The point defect Bi_W in tungsten (1 out of 32) was studied in PBEsol (remark: doubtful), where its energy of substitution equals 3.37 eV. Within r2SCAN+rVV10, Mn substituting for Cr in Sc2CrH6 (Fm-3m) (1 in 4) is found to have an energy of substitution of -0.36 eV.